First-principles data

Fm-3m ZrO2(111), distorted by relaxation, on Fm-3m Pt(111), which rearranged
functional: r2SCAN+rVV10
remark: an idealized interface; this method failed its lab check
inverse interfacial capacitance density at fixed ionic positions: 0.1 m²/F
excess equivalent oxide thickness Δteq at fixed ionic positions: 0.0 Å

BN(0001) (P63/mmc) deposited on Cu(111) (Fm-3m)
functional: r2SCAN+rVV10
remark: an idealized interface; this method failed its lab check
inverse interfacial capacitance density at fixed ionic positions: 0.2 m²/F
excess equivalent oxide thickness Δteq at fixed ionic positions: 0.1 Å

AlF3(10-14) (R-3c) deposited on Pt(110) (Fm-3m)
functional: r2SCAN+rVV10
remark: an idealized interface; this method failed its lab check
inverse interfacial capacitance density at fixed ionic positions: 0.7 m²/F
excess equivalent oxide thickness Δteq at fixed ionic positions: 0.2 Å

Ga2O3(0001) (R-3c) deposited on Mo(111) (Im-3m)
functional: r2SCAN+rVV10
remark: carriers leaked into the film; an idealized interface; this method failed its lab check
inverse interfacial capacitance density at fixed ionic positions: -0.8 m²/F
excess equivalent oxide thickness Δteq at fixed ionic positions: -0.3 Å

Pca21 HfO2(110) on Fm-3m Pd(111)
functional: r2SCAN+rVV10
remark: an idealized interface; this method failed its lab check
inverse interfacial capacitance density at fixed ionic positions: -0.3 m²/F
excess equivalent oxide thickness Δteq at fixed ionic positions: -0.1 Å

Al2O3(01-12) (R-3c) deposited on NiSi(001) (Pnma)
functional: r2SCAN+rVV10
remark: an idealized interface; this method failed its lab check
inverse interfacial capacitance density at fixed ionic positions: 0.5 m²/F
excess equivalent oxide thickness Δteq at fixed ionic positions: 0.2 Å

CaZrO3(001) (Pnma) deposited on Nb(110) (Im-3m)
functional: r2SCAN+rVV10
remark: an idealized interface; this method failed its lab check
inverse interfacial capacitance density at fixed ionic positions: -3.5 m²/F
excess equivalent oxide thickness Δteq at fixed ionic positions: -1.2 Å

ZrO2(111) (Fm-3m) (distorted by relaxation) deposited on Ru(0001) (P63/mmc)
functional: r2SCAN+rVV10
remark: an idealized interface; this method failed its lab check
inverse interfacial capacitance density at fixed ionic positions: -1.5 m²/F
excess equivalent oxide thickness Δteq at fixed ionic positions: -0.5 Å